Simulation summary

- TaBeAl3C4 (space group P-3m1): r2SCAN energy of formation -0.2 eV/atom
- InGa2Se3 (space group C2/c): r2SCAN+rVV10, averaged at 300 K mean hole mass 0.36 mₑ
- HfMoSi (space group F-43m): PBE density 9.00 g/cm³, energy above competing phases 631 meV/atom, cohesive energy 5.83 eV/atom, states at Fermi level 0.87 per eV per atom
- KBrCl4 (space group I4/mcm): r2SCAN+rVV10 density 2.50 g/cm³, cohesive energy 2.12 eV/atom
- Zr3Zn (space group P4/mmm): PBEsol logarithmic mean energy of the phonons that couple 11.2 meV, London penetration depth without defects 58 nm, coherence length without defects 66 nm, spread of the superconducting gap over the Fermi surface 28 %, product of λ and the phonons' mean square energy 164 meV²
- InAlSeS2 (space group Cmc21): r2SCAN+rVV10 energy of formation -1.0 eV/atom
- ScNbN2 (space group R3m): r2SCAN calculated least direct gap 0.33 eV
- Re2AlSi (space group P4mm): PBEsol with the coupling to phonons Sommerfeld coefficient γ 5.59 mJ/(mol K²)
- NaCuS (space group P-6m2): r2SCAN+rVV10 with independent particles and HSE06's gap, where absorption reaches 1 per μm (remark: by direct transitions alone, 0.15 eV above the indirect gap) photon energy at which absorption reaches 1 per μm 1.52 eV
- KMgAs (space group F-43m): r2SCAN calculated Kane energy of the transition across the least direct gap 11.14 eV
- Na2AgCd5 (space group I4/mmm): linear response in PBEsol electron-phonon coupling λ 0.49
- Ti2WRe (space group Fm-3m): PET-OMAD, quasi-harmonic to first order (on a structure that the potential relaxed and DFT didn't) mean linear thermal expansion at 300 K by a learned potential 7.4 10⁻⁶/K, mean linear thermal expansion from 300 to 1000 K by a learned potential 7.7 10⁻⁶/K, mean Grüneisen parameter at 300 K by a learned potential 1.69, thermal expansion along a at 300 K by a learned potential 7.4 10⁻⁶/K, thermal expansion along b at 300 K by a learned potential 7.4 10⁻⁶/K, thermal expansion along c at 300 K by a learned potential 7.4 10⁻⁶/K
- SrPrTeBr3 (space group P4mm): r2SCAN+rVV10 density 5.47 g/cm³, energy above competing phases 95 meV/atom
- antiperovskite La3AlN (space group Pm-3m): r2SCAN energy of formation -0.9 eV/atom
- Cs3In5Ga4 (space group I-4m2): r2SCAN volume 31 Å³/atom
- Cu2Th3P2O4 (space group R-3m): r2SCAN volume 16 Å³/atom